With Boltzmann equation in r²SCAN, with Mg's mass set to 88.8, we obtain for AgMg2GaTe4 (I-42m) (temperature: 300, mass of: Mg, mass: 88.8) a relative coherence contribution to the lattice thermal conductivity at 300 K (BTE, r2SCAN, one element's mass changed) of 3.05 %, a four-phonon scattering fraction for heat-carrying modes at 300 K from the Boltzmann transport equation with r2SCAN and an altered atomic mass for one element of 20.7 %, a κ-weighted median phonon MFP at 300 K with mass substitution on one element (Boltzmann transport, r2SCAN meta-GGA) of 92.4 nm, a κL along a at 300 K (BTE, r2SCAN, one element's mass modified) of 2.69 W m⁻¹ K⁻¹, a b-direction κph at 300 K from the Peierls–Boltzmann equation at the r²SCAN level, with one element assigned a different atomic mass of 2.69 W m⁻¹ K⁻¹ and a c-axis lattice thermal conductivity at 300 K from the Boltzmann transport equation in r2SCAN with the atomic mass of one element altered of 2.78 W m⁻¹ K⁻¹.
With Boltzmann equation in r²SCAN, with Si's mass set to 72.6, we obtain for wurtzite-stannite copper zinc silicon selenide (temperature: 300, mass of: Si, mass: 72.6) a relative coherence contribution to the lattice thermal conductivity at 300 K (BTE, r2SCAN, one element's mass changed) of 3.00 %, a four-phonon scattering fraction for heat-carrying modes at 300 K from the Boltzmann transport equation with r2SCAN and an altered atomic mass for one element of 13.0 %, a κ-weighted median phonon MFP at 300 K with mass substitution on one element (Boltzmann transport, r2SCAN meta-GGA) of 179.7 nm, a κL along a at 300 K (BTE, r2SCAN, one element's mass modified) of 5.57 W m⁻¹ K⁻¹, a b-direction κph at 300 K from the Peierls–Boltzmann equation at the r²SCAN level, with one element assigned a different atomic mass of 4.76 W m⁻¹ K⁻¹ and a c-axis lattice thermal conductivity at 300 K from the Boltzmann transport equation in r2SCAN with the atomic mass of one element altered of 6.04 W m⁻¹ K⁻¹.
With Boltzmann equation in r²SCAN+rVV10, with Hg's mass set to 65.4, we obtain for Mg₃HgTe₄ (P4̄3m, no. 215) (temperature: 300, mass of: Hg, mass: 65.4) a relative coherence contribution to the lattice thermal conductivity at 300 K (BTE, r2SCAN, one element's mass changed) of 2.86 %, a four-phonon scattering fraction for heat-carrying modes at 300 K from the Boltzmann transport equation with r2SCAN and an altered atomic mass for one element of 31.0 %, a κ-weighted median phonon MFP at 300 K with mass substitution on one element (Boltzmann transport, r2SCAN meta-GGA) of 90.0 nm, a κL along a at 300 K (BTE, r2SCAN, one element's mass modified) of 4.33 W m⁻¹ K⁻¹, a b-direction κph at 300 K from the Peierls–Boltzmann equation at the r²SCAN level, with one element assigned a different atomic mass of 4.33 W m⁻¹ K⁻¹ and a c-axis lattice thermal conductivity at 300 K from the Boltzmann transport equation in r2SCAN with the atomic mass of one element altered of 4.33 W m⁻¹ K⁻¹.
Calculations on Mg₂ZnO₃ (P3̄m1, no. 164) (temperature: 300, mass of: Zn, mass: 24.3) with Boltzmann equation in r²SCAN, with Zn's mass set to 24.3 yield a relative coherence contribution to the lattice thermal conductivity at 300 K (BTE, r2SCAN, one element's mass changed) of 2.90 %, a four-phonon scattering fraction for heat-carrying modes at 300 K from the Boltzmann transport equation with r2SCAN and an altered atomic mass for one element of 11.8 %, a κ-weighted median phonon MFP at 300 K with mass substitution on one element (Boltzmann transport, r2SCAN meta-GGA) of 19.6 nm, a κL along a at 300 K (BTE, r2SCAN, one element's mass modified) of 25.33 W m⁻¹ K⁻¹, a b-direction κph at 300 K from the Peierls–Boltzmann equation at the r²SCAN level, with one element assigned a different atomic mass of 25.33 W m⁻¹ K⁻¹ and a c-axis lattice thermal conductivity at 300 K from the Boltzmann transport equation in r2SCAN with the atomic mass of one element altered of 20.57 W m⁻¹ K⁻¹.
Calculations on MgZnTeSe (P3m1, no. 156) (temperature: 300, mass of: Se, mass: 32.1) with Boltzmann equation in r²SCAN, with Se's mass set to 32.1 yield a relative coherence contribution to the lattice thermal conductivity at 300 K (BTE, r2SCAN, one element's mass changed) of 0.41 %, a four-phonon scattering fraction for heat-carrying modes at 300 K from the Boltzmann transport equation with r2SCAN and an altered atomic mass for one element of 15.4 %, a κ-weighted median phonon MFP at 300 K with mass substitution on one element (Boltzmann transport, r2SCAN meta-GGA) of 130.0 nm, a κL along a at 300 K (BTE, r2SCAN, one element's mass modified) of 15.55 W m⁻¹ K⁻¹, a b-direction κph at 300 K from the Peierls–Boltzmann equation at the r²SCAN level, with one element assigned a different atomic mass of 15.55 W m⁻¹ K⁻¹ and a c-axis lattice thermal conductivity at 300 K from the Boltzmann transport equation in r2SCAN with the atomic mass of one element altered of 10.29 W m⁻¹ K⁻¹.
With Boltzmann equation in r²SCAN, with In's mass set to 24.3, we obtain for Mg₃In₂S₆ (C2/m, no. 12) (temperature: 300, grain: 20, mass of: In, mass: 24.3) a relative coherence contribution to the lattice thermal conductivity at 300 K (BTE, r2SCAN, one element's mass changed) of 18.64 %, a four-phonon scattering fraction for heat-carrying modes at 300 K from the Boltzmann transport equation with r2SCAN and an altered atomic mass for one element of 10.3 %, a κ-weighted median phonon MFP at 300 K with mass substitution on one element (Boltzmann transport, r2SCAN meta-GGA) of 13.9 nm, a κL along a at 300 K (BTE, r2SCAN, one element's mass modified) of 2.66 W m⁻¹ K⁻¹, a b-direction κph at 300 K from the Peierls–Boltzmann equation at the r²SCAN level, with one element assigned a different atomic mass of 2.30 W m⁻¹ K⁻¹ and a c-axis lattice thermal conductivity at 300 K from the Boltzmann transport equation in r2SCAN with the atomic mass of one element altered of 3.29 W m⁻¹ K⁻¹.
Calculations on BaTi₄O₉ (barium tetratitanate) (Pmmn, no. 59) (temperature: 300, mass of: Ba, mass: 55.0) with Boltzmann equation in r²SCAN, with Ba's mass set to 55 yield a relative coherence contribution to the lattice thermal conductivity at 300 K (BTE, r2SCAN, one element's mass changed) of 28.63 %, a four-phonon scattering fraction for heat-carrying modes at 300 K from the Boltzmann transport equation with r2SCAN and an altered atomic mass for one element of 12.1 %, a κ-weighted median phonon MFP at 300 K with mass substitution on one element (Boltzmann transport, r2SCAN meta-GGA) of 2.8 nm, a κL along a at 300 K (BTE, r2SCAN, one element's mass modified) of 3.78 W m⁻¹ K⁻¹, a b-direction κph at 300 K from the Peierls–Boltzmann equation at the r²SCAN level, with one element assigned a different atomic mass of 1.79 W m⁻¹ K⁻¹ and a c-axis lattice thermal conductivity at 300 K from the Boltzmann transport equation in r2SCAN with the atomic mass of one element altered of 2.14 W m⁻¹ K⁻¹.
Calculations on wurtzite-derived Zn₃MoN₄ (temperature: 300, grain: 20, mass of: Mo, mass: 183.8) with Boltzmann equation in r²SCAN, with Mo's mass set to 183.8 yield a relative coherence contribution to the lattice thermal conductivity at 300 K (BTE, r2SCAN, one element's mass changed) of 1.00 %, a four-phonon scattering fraction for heat-carrying modes at 300 K from the Boltzmann transport equation with r2SCAN and an altered atomic mass for one element of 8.0 %, a κ-weighted median phonon MFP at 300 K with mass substitution on one element (Boltzmann transport, r2SCAN meta-GGA) of 203.6 nm, a κL along a at 300 K (BTE, r2SCAN, one element's mass modified) of 35.27 W m⁻¹ K⁻¹, a b-direction κph at 300 K from the Peierls–Boltzmann equation at the r²SCAN level, with one element assigned a different atomic mass of 32.00 W m⁻¹ K⁻¹ and a c-axis lattice thermal conductivity at 300 K from the Boltzmann transport equation in r2SCAN with the atomic mass of one element altered of 39.01 W m⁻¹ K⁻¹.
Calculations on BaCu₂SnSe₄ (copper barium tin selenide) (Ama2, no. 40) (temperature: 300, mass of: Cu, mass: 300.0) with Boltzmann equation in r²SCAN, with Cu's mass set to 300 yield a relative coherence contribution to the lattice thermal conductivity at 300 K (BTE, r2SCAN, one element's mass changed) of 14.46 %, a four-phonon scattering fraction for heat-carrying modes at 300 K from the Boltzmann transport equation with r2SCAN and an altered atomic mass for one element of 10.6 %, a κ-weighted median phonon MFP at 300 K with mass substitution on one element (Boltzmann transport, r2SCAN meta-GGA) of 35.6 nm, a κL along a at 300 K (BTE, r2SCAN, one element's mass modified) of 0.65 W m⁻¹ K⁻¹, a b-direction κph at 300 K from the Peierls–Boltzmann equation at the r²SCAN level, with one element assigned a different atomic mass of 0.53 W m⁻¹ K⁻¹ and a c-axis lattice thermal conductivity at 300 K from the Boltzmann transport equation in r2SCAN with the atomic mass of one element altered of 0.72 W m⁻¹ K⁻¹.
Calculations on K₃Ca₂BiO₆ (C2/m, no. 12) (temperature: 300, mass of: K, mass: 133.0) with Boltzmann equation in r²SCAN, with K's mass set to 133 yield a relative coherence contribution to the lattice thermal conductivity at 300 K (BTE, r2SCAN, one element's mass changed) of 6.10 %, a four-phonon scattering fraction for heat-carrying modes at 300 K from the Boltzmann transport equation with r2SCAN and an altered atomic mass for one element of 13.4 %, a κ-weighted median phonon MFP at 300 K with mass substitution on one element (Boltzmann transport, r2SCAN meta-GGA) of 19.8 nm, a κL along a at 300 K (BTE, r2SCAN, one element's mass modified) of 3.12 W m⁻¹ K⁻¹, a b-direction κph at 300 K from the Peierls–Boltzmann equation at the r²SCAN level, with one element assigned a different atomic mass of 2.83 W m⁻¹ K⁻¹ and a c-axis lattice thermal conductivity at 300 K from the Boltzmann transport equation in r2SCAN with the atomic mass of one element altered of 2.77 W m⁻¹ K⁻¹.
Calculations on chalcopyrite BeSiAs₂ (temperature: 300, mass of: Si, mass: 72.6) with Boltzmann equation in r²SCAN, with Si's mass set to 72.6 yield a relative coherence contribution to the lattice thermal conductivity at 300 K (BTE, r2SCAN, one element's mass changed) of 0.29 %, a four-phonon scattering fraction for heat-carrying modes at 300 K from the Boltzmann transport equation with r2SCAN and an altered atomic mass for one element of 5.8 %, a κ-weighted median phonon MFP at 300 K with mass substitution on one element (Boltzmann transport, r2SCAN meta-GGA) of 495.4 nm, a κL along a at 300 K (BTE, r2SCAN, one element's mass modified) of 59.03 W m⁻¹ K⁻¹, a b-direction κph at 300 K from the Peierls–Boltzmann equation at the r²SCAN level, with one element assigned a different atomic mass of 59.03 W m⁻¹ K⁻¹ and a c-axis lattice thermal conductivity at 300 K from the Boltzmann transport equation in r2SCAN with the atomic mass of one element altered of 57.56 W m⁻¹ K⁻¹.
With Boltzmann equation in r²SCAN, with Si's mass set to 72.6, we obtain for Cu₂ZnSiTeS₃ (Cm, no. 8) (temperature: 300, mass of: Si, mass: 72.6) a relative coherence contribution to the lattice thermal conductivity at 300 K (BTE, r2SCAN, one element's mass changed) of 1.87 %, a four-phonon scattering fraction for heat-carrying modes at 300 K from the Boltzmann transport equation with r2SCAN and an altered atomic mass for one element of 13.5 %, a κ-weighted median phonon MFP at 300 K with mass substitution on one element (Boltzmann transport, r2SCAN meta-GGA) of 134.3 nm, a κL along a at 300 K (BTE, r2SCAN, one element's mass modified) of 7.13 W m⁻¹ K⁻¹, a b-direction κph at 300 K from the Peierls–Boltzmann equation at the r²SCAN level, with one element assigned a different atomic mass of 5.36 W m⁻¹ K⁻¹ and a c-axis lattice thermal conductivity at 300 K from the Boltzmann transport equation in r2SCAN with the atomic mass of one element altered of 6.37 W m⁻¹ K⁻¹.